Calculated properties

1. Rb2Al2AsP (space group P2/m), 1 + 1 superlattice: HSE06 hybrid DFT mass density 3.384 g/cm³, nearest-neighbor distance averaged over all atoms 2.726 Å, cell parameter a 8.578 Å, unit cell dimension b 4.025 Å, unit-cell edge length c 9.965 Å, interaxial angle β in the conventional cell 109.3 °
2. MgIrRuCoC (space group Pmm2), 2 + 2 superlattice: MACE-MPA-0 (machine-learned potential) E_f -0.06 eV/atom
3. Pd3Pt3Cu4 (space group P2/c), 2 + 2 superlattice: r2SCAN+D3(BJ)-ATM E_f -0.05 eV/atom
4. PbFCl-type NdSF: r2SCAN0 magnetization M 1.00 μ_B/atom
5. Ca2Pb4Te3Se3 (space group Pmmn), 2 + 2 superlattice: r2SCAN meta-GGA (remark: doubtful) m_e* 0.23 m_e
6. NbRu2Al (space group P4/mmm): revTPSS N(E) within ~0.4 eV of E_F 0.216 states/eV per atom
7. LaCoInGaBi (space group Pmm2), 2 + 2 superlattice: r2SCAN meta-GGA E_f -0.38 eV/atom
8. Ti2Pt2CuPdAu2 (space group P-4m2), 2 + 2 superlattice: SevenNet-l3i5 (machine-learned potential) E_f -0.57 eV/atom